First-principles data

DFT (r2SCAN) run on a-InGaZnO (In:Ga:Zn = 5:1:6), In atom (neighbours O at 2.15, 2.15, 2.17, 2.20, 2.20 and 2.31 Å; nearest metal In at 3.13 Å; 5.35 Å from the defect) at an O vacancy (charge +1; the missing O was bonded to 1 In and 2 Zn; nearest metals Zn at 1.9 Å, Zn at 1.9 Å, In at 2.3 Å, Zn at 2.8 Å and Zn at 3.1 Å) (remark: not checked against measurements; a learned potential made the glass; it may ionize in a larger cell; this method's Ga and In couplings were 30 to 70% too small in two measured radicals; the isotropic part lacks core polarization; this form is never the stable one in HSE06) finished: isotropic hyperfine interaction with the indium-115 nucleus = 110 MHz, ¹¹⁵In hyperfine coupling tensor principal component (smallest in magnitude) = 108 MHz, ¹¹⁵In hyperfine interaction along the principal axis of second-strongest coupling = 108 MHz, largest-magnitude eigenvalue of the In-115 hyperfine matrix = 115 MHz
DFT-LDA run on Si-substituted α-PbO2-type TiO2 (1 Si_Ti per 16 f.u.), fully relaxed (remark: the same calculation in r2SCAN+rVV10 missed its lab check; these methods wrongly put other TiO2 phases below rutile; the α-PbO2-type cell's phonons weren't tested) finished: E_rel (rutile reference) = -23.3 meV per formula unit
RPBE//rev-vdW-DF2 run on C2H2* on Al/Ni-terminated NiAl(110) (remark: the same calculation in rev-vdW-DF2 missed its lab check) finished: adsorption energy E_ads (negative = bound) = -1.46 eV, reaction energy of formation from gaseous CH4 and gaseous H2 = 3.07 eV
DFT (r2SCAN) run on a-InGaZnO (In:Ga:Zn = 1:1:4), In atom (bonded to 5 O; 2.87 Å from the defect) at interstitial H (charge -1; as H on metal; nearest metals Zn at 1.6 Å, Zn at 1.8 Å, In at 2.9 Å, Zn at 3.0 Å and In at 3.3 Å) (remark: such values missed their lab check, which had only other elements; a learned potential made the glass; usually not the lowest form at this charge) finished: C_Q(¹¹⁵In) = 271 MHz, asymmetry η_Q of the quadrupole coupling tensor = 0.57
LAK on r2SCAN geometries run on amorphous In-Ga-Zn oxide (In:Ga:Zn = 2:1:1), O atom (bonded to 3 In and 1 Ga; 2.74 Å from the defect) at interstitial H (charge -1; as a hydroxyl; nearest metals Zn at 2.3 Å, In at 2.6 Å, In at 2.7 Å, In at 3.0 Å and In at 3.0 Å) (remark: such values missed their lab check; a learned potential made the glass; it may ionize in a larger cell; metals trap two of the electrons, and in HSE06 such forms are almost never as stable as charge +1) finished: NQCC C_Q for ¹⁷O = 1.21 MHz
RPBE on r2SCAN geometries run on Ti-site Ta in amorphous Ti42Si8N50, unweighted average over sites (remark: not checked against measurements; a learned potential made the glass) finished: E_sub (vs. bulk Ta and bulk Ti) = 1.16 eV
harmonic transition-state theory on RPBE//rev-vdW-DF2 run on SiH2F2* → SiH2F* + F* on Ni/Si-terminated NiSi(111) finished: common logarithm of the rate constant of the back reaction in s⁻¹ per site, at 300 °C and unit coverages = -2.4, log10 γ at 300 °C, γ = reaction probability per gas-surface collision = -11.5
DFT (r2SCAN) run on hcp-Ru STGB (11-24)[1-100] with Ta solute, most energetically favourable site, 1 impurity atom per 0.65 nm² finished: d_min(Ta-Ru) at the Ta solute = 2.74 Å, QTAIM charge of the Ta solute = 1.37 e, Voronoi volume of the Ta solute = 16.0 Å3
HSE06 ΔSCF on r2SCAN+rVV10 geometries run on hydroxylated (001) surface of monoclinic HfO2 with 7.6 bridging OH groups per nm², surface O atom (bonded to 2 Hf, and to Si of the adsorbate; accepting an H bond from O; 0.1 Å below the adsorbate-free surface's top heavy atom) beside reacted SiMe3Cl (split into C3H9Si (on O) and Cl (on Hf)), 0.95 nm⁻² coverage (remark: its lab check passed, but had no case like this; other products may be lower) finished: O 1s core-electron binding energy (CEBE) from the adsorbate-free substrate's vacuum level on a scale anchored to one measured line = 536.23 eV, XPS chemical shift of O 1s from the substrate component = 0.92 eV
ωB97M-V//ωB97X-D3(BJ) run on gas-phase dissociation Ti(OMe)4(OH2)⁻ (in loosely held pieces) → Ti(OMe)3(OH2)⁻ (as loosely held pieces) + OCH3 (remark: not checked against measurements; a ground state's spin is unsure) finished: E_diss at 0 K = 4.30 eV
ωB97M-V//ωB97X-D3(BJ) run on gaseous SiCpCl, name: chloro(cyclopentadienyl)silicon finished: contribution of silicon 3p atomic orbitals to the molecular orbital holding the excess electron in the rearranged anion = 86 %, contribution of chlorine 3p atomic orbitals to the molecular orbital holding the excess electron in the rearranged anion = 6 %, contribution of carbon 2p atomic orbitals to the molecular orbital holding the excess electron in the rearranged anion = 5 %, excess-electron orbital RMS radius, rearranged anion = 2.0 Å
DFT (r2SCAN) run on amorphous InGaZnO4 of low density (4.75 g/cm³), Ga atom (bonded to 4 O; 3.50 Å from the defect) at interstitial H (charge -1; as H on metal; nearest metals Zn at 1.7 Å, In at 2.1 Å, Zn at 2.9 Å, In at 2.9 Å and Ga at 3.3 Å) (remark: such values missed their lab check; a learned potential made the glass; usually not the lowest form at this charge) finished: ⁷¹Ga quadrupolar coupling constant C_Q = 7.8 MHz, asymmetry η_Q of the quadrupole coupling tensor = 0.76